compound; space group; theory; remark; heat of formation [eV per atom]
IO6PbSc; P312, trigonal; WC; -; -1.51
Ta2VW3; P4/mmm, tetragonal; optB88-vdW; doubtful: it includes the strain energy of another functional's geometry; -0.07
NiRuTaW; Pmmm, orthorhombic; optPBE-vdW; -; -0.11
Pt2RuSc3; P4/mmm, tetragonal; PET-OMat-S (machine-learned potential); -; -1.03
AlGaIr2; P4/mmm, tetragonal; BEEF-vdW; -; -0.66
BaMgSr2; Fm-3m, cubic; LDA+SOC; -; 0.02
BiZr3; P63/mmc, hexagonal; PBEsol; -; -0.26
Sn2AsTe; R-3m; r2SCAN; -; -0.12
Hg4SSe2Te; Amm2, orthorhombic; LDA; -; -0.17
Ga5Sc4Si3; Cm, monoclinic; LDA; -; -0.51
Ag3Bi2FrRb2; R-3m, rhombohedral; rev-vdW-DF2; -; -0.27
Zr4TeSe3; I4mm; RPA@r2SCAN; -; -1.25
AlN6Sc2Y3; Cmmm, orthorhombic; PET-OMAD-S (machine-learned potential); -; -1.66
As2MgNa2Zn; P-4m2, tetragonal; r2SCAN; -; -0.55
Au3In; P4/mmm, tetragonal; vdW-DF-cx; -; -0.09
ZrTiMo2Si2; P4mm; PET-MAD-S 1.6 (machine-learned potential); -; -0.60
CGePb8; R3m, rhombohedral; r2SCAN+rVV10; -; 0.62
Hg2SSe; P-4m2, tetragonal; HSE06; -; -0.28
KSbSe2; C2/c, monoclinic; AM05; doubtful: it includes the strain energy of another functional's geometry; -0.69
BCHf; P63/mmc, hexagonal; r2SCAN+D3(BJ)-ATM; -; -0.36
CGeZr2; R-3m, rhombohedral; r2SCAN; -; -0.88
Pb2S3SeSn2; R3m, rhombohedral; PET-OMAD-S (machine-learned potential); -; -0.50
H4NaSc; Cmcm, orthorhombic; optB88-vdW; -; -0.26
IrMoTaV; F-43m, cubic; r2SCAN; -; -0.39